ZnInMoO4 (zinc indium molybdenum oxide) (Imma, orthorhombic)
functional: r2SCAN+U
hole eff. mass (b direction): 4.6 m_e
hole eff. mass (c direction): 4.8 m_e
hole effective mass along [100]: 7.0 m_e

Mo6Fe3PtN2 (P21)
functional: r²SCAN
atomic volume: 12.8 Å³ per atom

La-Y-Cu compound LaY2Cu6 (P6/mmm, hexagonal)
functional: r²SCAN
L* value: 84
CIELAB red-green coordinate a*: 9
color parameter b*: 21
C* (CIELAB color): 22

KLi3Ni4F12 (Im-3)
functional: r2SCAN+U shifted to the HSE06 gap
E_onset (direct absorption, α = 10/μm): 6.63 eV
direct optical absorption coefficient α at λ = 589 nm: 0.00 per μm
ideal solar cell efficiency for a 0.5 μm thick absorber with direct absorption only: 0.0 %

Sr-Ir-Zn-Ga compound Sr2Ir4ZnGa3 (P-4m2, tetragonal)
functional: r²SCAN
bulk modulus K: 123 GPa

CsRbCdF4 (cesium rubidium cadmium fluoride) (I4mm, tetragonal)
functional: r²SCAN
energy above the ground-state hull: 4 meV per atom
cohesive energy: 3.63 eV atom⁻¹
calculated density: 4.77 g/cc

Ti-Nb compound Ti5Nb (Amm2, orthorhombic)
functional: r²SCAN
density of electronic states at ε_F: 1.06 per eV per atom

Rb2CaZn2O4 (C2/m)
functional: r²SCAN
energy above the ground-state hull: 33 meV per atom
cohesive energy: 3.85 eV atom⁻¹
calculated density: 4.61 g/cc